cubic MoO3 by GGA-PBEsol -> vL (polycrystal) 9.297 km s⁻¹, isotropic aggregate VS 5.150 km s⁻¹, θD from elastic constants 715.5 K [observed: MoO3 (Pnma): Debye temperature 340 K (calorimetric, specific heat)]